Simulation summary

Calculations on BaSr$_3$H$_4$P$_4$ (Imm2) with PET-MAD-S 1.6 (machine-learned potential) yield a lowest zone-center optical phonon frequency (negative if imaginary) of -413.9 cm⁻¹.